{"compound": "N2H4 adsorbed on Si0.5Ge0.5(100)-(2×1), with one Cl on each dimer atom", "system": "coverage 0.82 per nm², intact", "method": "RPBE-D3//r²SCAN+rVV10", "remark": "not checked against measurements; one random arrangement of the alloy", "adsorption energy (negative if bound) [eV]": -0.47}
{"compound": "4H-SiC", "space_group": "P63mc", "system": "Ca on C's site, on the 2b site with 4 Si neighbours at a mean 1.88 Å", "method": "DD-RSH-CAM", "remark": "a charge may not be stable", "transition level above valence band (+2/+1) [eV]": 1.78, "transition level below conduction band (+2/+1) [eV]": 1.56, "transition level above valence band (+1/0) [eV]": 2.00, "transition level below conduction band (+1/0) [eV]": 1.34, "transition level above valence band (-1/-2) [eV]": 3.12, "transition level below conduction band (-1/-2) [eV]": 0.22}
{"compound": "the gas-phase dissociation ZnCl(NC4H8) → ZnCl + NC4H8", "system": "ligand: pyrrolidino", "method": "ωB97M-V//ωB97X-D3(BJ)", "remark": "not checked against measurements", "bond dissociation energy at 0 K [eV]": 2.79}
{"compound": "CH3CH2CHC adsorbed on the W (110) facet", "method": "r²SCAN+rVV10//rev-vdW-DF2", "remark": "the same calculation in rev-vdW-DF2 missed its lab check", "formation energy (against CH4(g) and H2(g)) [eV]": 2.19}
{"compound": "non-crystalline Ga-Zn oxide of metal composition Ga:Zn = 1:1", "system": "O atom (bonded to 2 Ga and 1 Zn; 3.28 Å from the defect) at an O vacancy holding one H (charge +1; as H on metal; the missing O was bonded to 2 Ga and 2 Zn; nearest metals Zn at 1.6 Å, Zn at 1.9 Å, Ga at 3.1 Å, Zn at 3.1 Å and Ga at 3.2 Å)", "method": "HSE06 on r²SCAN geometries", "remark": "such values missed their lab check; a learned potential made the glass; includes a lasting rearrangement of the glass", "quadrupole coupling C_Q of ¹⁷O [MHz]": 6.82}
{"compound": "β-Si3N4", "space_group": "P63/m", "system": "Pd_Si defect, most stable configuration of each charge state", "method": "r²SCAN", "remark": "not checked against measurements", "relaxation volume (charge -2, Fermi level at the valence band top) [Å³]": 13.8, "relaxation volume (charge -2, Fermi level at the conduction band bottom) [Å³]": 9.2}
{"compound": "bare TiN(100) against amorphous SiO2 terminated by 4.1 OH per nm²", "system": "initial uptake of (1-ethyl-1,4-cyclohexadiene)(ethylbenzene)ruthenium after the inhibitor aniline (100 Pa; a layer with a one-molecule gap in each cell wherever it stays), precursor supplied at 10 Pa", "method": "transition-state theory on r²SCAN+rVV10 (no better than guessing on published processes)", "remark": "this method missed its lab check on sticking probabilities; first steps on ideal surfaces, not a film's selectivity; one patch of a glass that a learned potential made; the limits are for a further step that takes 1 s or no time; the reference surface relaxed to a lower form; the slab has a lower form; this approach missed its lab check on selectivity; uptake on SiO2 is rough; uptake on TiN(100) is rough", "lower limit of log10 of the uptake rate on TiN(100) over that on SiO2 (150 °C)": -23.6, "lower limit of log10 of the uptake rate on TiN(100) over that on SiO2 (250 °C)": -19.9, "lower limit of log10 of the uptake rate on TiN(100) over that on SiO2 (350 °C)": -16.8, "upper limit of log10 of the uptake rate on TiN(100) over that on SiO2 (150 °C)": -19.3, "upper limit of log10 of the uptake rate on TiN(100) over that on SiO2 (250 °C)": -12.7, "upper limit of log10 of the uptake rate on TiN(100) over that on SiO2 (350 °C)": -9.2}
{"compound": "Si adatom on the Si-terminated (021) surface of C49 HfSi2", "system": "most stable rearrangement of the surface atoms found with 1×1 periodicity", "method": "RPBE", "remark": "the same calculation in r2SCAN missed its lab check on pure metals' adatoms; uses lower magnetic states in which it wasn't relaxed", "migration barrier (along [100]) [eV]": 0.34, "activation energy of diffusion, formation plus migration (along [100], stoichiometric crystal at 300 °C) [eV]": 0.58, "migration barrier counted from the lowest metastable state on its path (along [100]) [eV]": 0.21}
{"compound": "In3S4", "space_group": "Fd-3m", "system": "r2SCAN lattice parameters and atomic positions", "method": "r²SCAN + Boltzmann transport with a constant mean free path", "remark": "not checked against measurements", "transverse orbital magnetoresistance Δρ/ρ (averaged over three axes, with field times mean free path at 100 T nm) [%]": 0.23, "transverse orbital magnetoresistance Δρ/ρ (averaged over three axes, with field times mean free path at 1000 T nm) [%]": 11, "longitudinal orbital magnetoresistance Δρ/ρ (averaged over three axes, with field times mean free path at 100 T nm) [%]": 0.18, "longitudinal orbital magnetoresistance Δρ/ρ (averaged over three axes, with field times mean free path at 1000 T nm) [%]": 7.3}
{"compound": "iron cluster (n = 4) on a monolayer WSe2 support", "system": "no chemical reaction with the support", "method": "rev-vdW-DF2", "remark": "the same calculation in r2SCAN+rVV10 missed its lab check; the flat form isn't level", "energy of the heaped or upright form less the flat-lying form [eV]": -0.67}
{"compound": "oxygen vacancy near the SiO2/Si(110) interface", "system": "interface 2, depth 4.7 Å into a-SiO2, 2 silicon neighbors", "method": "HSE06", "remark": "one site in one model", "net spin moment (charge state 0) [μB]": 0.00, "shortest distance across the vacancy, Si-Si (charge state 0) [Å]": 2.38}
{"compound": "CH3N* -> CH2N* + H* on γ-TiAl(110) with Al termination", "method": "harmonic transition-state theory on optB88-vdW//rev-vdW-DF2", "remark": "the same calculation in rev-vdW-DF2 missed its lab check on barriers", "log10 of the forward rate constant in s⁻¹ (200 °C)": 2.7, "log10 of the forward rate constant in s⁻¹ (300 °C)": 4.3, "log10 of the forward rate constant in s⁻¹ (400 °C)": 5.5, "log10 of the backward rate constant in s⁻¹ (300 °C, per site at unit coverages)": 2.6}
{"compound": "SiHN(CH3)2* → SiN(CH3)2* + H* on the Si-terminated (10-11) surface of hexagonal MoSi2", "method": "harmonic transition-state theory on rev-vdW-DF2", "remark": "this method missed its lab check on barriers", "log10 of the forward rate constant in s⁻¹ (200 °C)": 5.0, "log10 of the forward rate constant in s⁻¹ (300 °C)": 6.5, "log10 of the forward rate constant in s⁻¹ (400 °C)": 7.6, "log10 of the backward rate constant in s⁻¹ (300 °C, per site at unit coverages)": 2.7}
{"compound": "bare m-HfO2(-111) surface", "system": "surface O atom (bonded to 4 Hf; 2.2 Å below the surface's top heavy atom; one of 6 alike)", "method": "HSE06 ΔSCF on r²SCAN+rVV10 geometries", "remark": "its lab check passed, but had no case like this", "core-level O 1s binding energy (from the vacuum level, calibrated to one measured line) [eV]": 535.37, "core-level O 1s binding-energy shift (relative to the substrate's own line) [eV]": -0.11}
{"compound": "H/Si(110) (1 H on each first-layer Si)", "system": "reaction Si-H* + B2H6 → Si-B2H5* + H2, 1.25 nm² of surface per supercell", "method": "ωB97M-V//r²SCAN+rVV10", "remark": "not checked against measurements", "reaction energy (from the separated reactants to the separated products) [eV]": 0.15}
{"compound": "oxygen interstitial (O_i) in amorphous In-Zn oxide with In:Zn = 5:1", "system": "peroxide site, bond lengths at q = 0: O(1)–Zn 1.95 Å, O(1)–In 2.36 Å, O(2)–Zn 2.12 Å, O(2)–In 2.15 Å", "method": "HSE06", "remark": "a learned potential made the glass; not checked against measurements, and a related check on crystals missed; a single hole may be bound too weakly; one site in one model", "transition level below conduction band (0/-1) [eV]": -0.41, "transition level below conduction band (-1/-2) [eV]": 1.01, "transition level above valence band (0/-1) [eV]": 2.32, "transition level above valence band (-1/-2) [eV]": 0.90}
{"compound": "bare Mo(110)", "system": "ordered monolayer of the carboxylic acid C11H5F17O2 (R-COOH → RCOO* + ½ H2, R = 1H,1H,2H,2H-perfluorodecyl), 2.86 molecules per nm², 1 per cell", "method": "r²SCAN+rVV10 on rev-vdW-DF2 geometries", "remark": "not checked against measurements", "work function of the uncoated surface [eV]": 4.76}
{"compound": "the gas-phase reaction Pt(CO)3(SMe2) → Pt(CO)3 + Me2S", "method": "a collision-limit estimate on CCSD(T)//PBE0-D3(BJ)", "remark": "not checked against measurements; at the collision or kT/h limit", "log10 of an upper bound on the high-pressure rate constant in s⁻¹ (200 °C)": 13.0}
{"compound": "amorphous InGaZnO_x (In/Ga/Zn molar ratio 1/3/6)", "system": "O atom (bonded to 1 Ga and 2 Zn; 2.62 Å from the defect) at interstitial H (charge +1; as a hydroxyl; nearest metals Zn at 2.5 Å, Zn at 2.5 Å, Zn at 2.5 Å, In at 2.6 Å and Zn at 3.1 Å)", "method": "r²SCAN", "remark": "not checked against measurements; a learned potential made the glass; without the cell's charged background, about 0.2 eV higher per unit of positive charge; with the core hole its sign may differ", "initial-state O 1s binding-energy shift (relative to its element's mean in the defect-free film) [eV]": -0.09, "initial-state O 1s binding-energy shift (relative to the same atom without the defect) [eV]": 0.10}
{"compound": "Al7BN8", "space_group": "Cm", "system": "Ta_Al defect, ordered-alloy cell, site 4b, N coordination number 4, mean interatomic distance to these N atoms 1.90 Å", "method": "r²SCAN with HSE06 band edges", "remark": "spin-orbit coupling matters here, and is left out; less sure for a partly filled d or f shell; a charge may not be stable; the carriers may be the host's own; the host's gap may be too narrow", "transition level above valence band (-1/-3) [eV]": 5.02, "transition level below conduction band (-1/-3) [eV]": 0.06}
{"compound": "gaseous Ge2H6", "system": "name: digermane", "method": "binary-encounter-Bethe (BEB) theory on Hartree-Fock orbitals with an ωB97M-V threshold", "remark": "not checked against measurements", "electron-impact ionization rate coefficient (Maxwellian electrons, kT = 2 eV) [m³/s]": 2.5e-16, "electron-impact ionization rate coefficient (Maxwellian electrons, kT = 3 eV) [m³/s]": 2.2e-15, "electron-impact ionization rate coefficient (Maxwellian electrons, kT = 5 eV) [m³/s]": 1.5e-14, "electron-impact ionization rate coefficient (Maxwellian electrons, kT = 10 eV) [m³/s]": 7.4e-14}
{"compound": "RhSi", "space_group": "Pnma", "system": "B_i defect, p(B2H6) = p(H2) = 1 bar, assuming no compound formation", "method": "r²SCAN+rVV10 on rescaled r²SCAN geometries", "remark": "not checked against measurements", "log10 of the solubility in B atoms per host atom (100 °C)": -11.5, "log10 of the solubility in B atoms per host atom (400 °C)": -4.1}
{"compound": "surface-bound AlCl on the (0001) facet of cobalt", "system": "slab area 0.85 × 10⁻¹⁴ cm² per cell", "method": "rev-vdW-DF2", "remark": "not checked against measurements; lies above a mixture of thinner and denser layers in rev-vdW-DF2", "mean adsorption energy per adsorbate (negative if bound) (3.5 per nm²) [eV]": -2.73, "mean adsorption energy per adsorbate (negative if bound) (4.7 per nm²) [eV]": -2.77}
{"compound": "Ca+Ti co-substituted rocksalt AlN (cation-site fractions: 16.7% Ca, 16.7% Ti)", "system": "cell and ions relaxed to zero stress, single Al32Ca8Ti8N48 SQS cell", "method": "r²SCAN+rVV10", "effective coordination number of N": 5.3, "mean bond length of N [Å]": 2.074}
{"compound": "gaseous Fe(chd)(CO)2", "system": "name: dicarbonyl(1,3-cyclohexadiene)iron", "method": "PBE0-D3(BJ)//ωB97X-D3(BJ)", "remark": "not checked against measurements", "anion vertical detachment energy [eV]": 1.99}
{"compound": "amorphous Al2O3 with 7.2 OH per nm²", "system": "reaction MoCl5 → MoCl4* + Cl* at a full inhibitor layer of dichlorodimethylsilane (bound by SiMe2Cl2 + H* → SiC2H6Cl* + HCl; 3.6 per nm²), less one molecule per cell,, 1.11 nm² cell", "method": "HSE06-D3(BJ)//r²SCAN+rVV10", "remark": "not checked against measurements; one patch of a glass that a learned potential made; the slab has a lower form", "transition-state energy (relative to the separated reactants) [eV]": 0.50, "activation barrier (from the adsorbed state) [eV]": 1.36, "shift of the transition-state energy by the inhibitor (inhibited less uninhibited surface, each at its best site) [eV]": 2.46}
{"compound": "RuCp2 adsorbed on Ru(10-11)", "method": "rev-vdW-DF2", "shortest bond from adsorbate C to surface Ru [Å]": 2.28, "longest Ru-C bond length within the adsorbate [Å]": 2.24, "longest C-C bond length within the adsorbate [Å]": 1.48}
{"compound": "cubic In2O3", "system": "v_In defect, charge +2, spin 3/2, on the In site with 6 O at a mean 2.19 Å, about C2 symmetry, nucleus: In with 6 O at 2.13 to 2.20 Å, 2.17 Å from the atom with the most spin, mean of 2 alike", "method": "DD-PBE0 on HSE06 geometries", "remark": "a lower, rearranged state exists; the state is in doubt; the ground state is unsure; the isotropic part lacks core polarization", "isotropic ¹¹⁵In hyperfine coupling a [MHz]": -39.2, "axial ¹¹⁵In hyperfine coupling b (A∥ = a + 2b) [MHz]": 0.32}
{"compound": "the gas-phase reaction H2O + cyclo[OSiH2OSiH2OSiH2OSiH2] → HOSiH2OSiH2OSiH2OSiH2OH", "system": "second reactant: a molecular model of a siloxane ring of four Si; surface modeled: silica", "method": "transition-state theory with Eckart tunneling on PBE0-D3(BJ)//ωB97X-D3(BJ)", "remark": "not checked against measurements", "log10 of the rate constant in cm³ molecule⁻¹ s⁻¹ (100 °C, high-pressure limit)": -27.9, "log10 of the rate constant in cm³ molecule⁻¹ s⁻¹ (200 °C, high-pressure limit)": -24.9, "log10 of the rate constant in cm³ molecule⁻¹ s⁻¹ (300 °C, high-pressure limit)": -22.8, "log10 of the rate constant in cm³ molecule⁻¹ s⁻¹ (400 °C, high-pressure limit)": -21.3}
{"compound": "methylated amorphous SiO2 with 2.8 Si-CH3/nm² and 1.4 OH/nm² (model of SiOCH)", "system": "reaction O-H* + Ru(cymene)(chd) → O-Ru(cymene)(chd·H)* (Ru(cymene)(chd) = (1,3-cyclohexadiene)(p-cymene)ruthenium) at a full inhibitor layer of bis(dimethylamino)dimethylsilane (bound by SiMe2(NMe2)2 + H* → SiC4H12N* + C2H7N; 0.7 per nm²), 1.45 nm² of surface per supercell", "method": "optB88-vdW//r²SCAN+rVV10", "remark": "not checked against measurements; from a constrained structure, not a true saddle; one patch of a glass that a learned potential made; the slab may have a lower form", "transition-state energy (relative to the separated reactants) [eV]": 0.65, "activation barrier (from the adsorbed state) [eV]": 1.78, "shift of the transition-state energy by the inhibitor (inhibited less uninhibited surface, each at its best site) [eV]": 0.93}
{"compound": "a shorted capacitor of tetragonal (P4mm) PbTiO3 (001) between Ir-ended IrAl(001) electrodes", "system": "17 cation planes thick, ending in TiO2, CsCl-type IrAl strained to fit the film, abrupt single-domain model, planes counted from the interface that the polarization points away from", "method": "r²SCAN+rVV10", "remark": "not checked against measurements; the electrode is strained by up to 8.3%", "mean cation Bader charge in cation plane 13 [e]": 2.30, "mean cation Bader charge in cation plane 14 [e]": 1.43, "mean cation Bader charge in cation plane 15 [e]": 2.29, "mean cation Bader charge in cation plane 16 [e]": 1.43, "mean cation Bader charge in cation plane 17 [e]": 2.03}
{"compound": "isolated neutral He–I diatomic system", "system": "lowest-energy electronic state found", "method": "scalar-relativistic r²SCAN", "highest occupied orbital energy (1.4 Å apart) [eV]": -4.23, "highest occupied orbital energy (1.5 Å apart) [eV]": -4.88, "highest occupied orbital energy (1.6 Å apart) [eV]": -5.51, "highest occupied orbital energy (1.8 Å apart) [eV]": -6.57, "highest occupied orbital energy (2 Å apart) [eV]": -6.87, "highest occupied orbital energy (2.2 Å apart) [eV]": -6.89}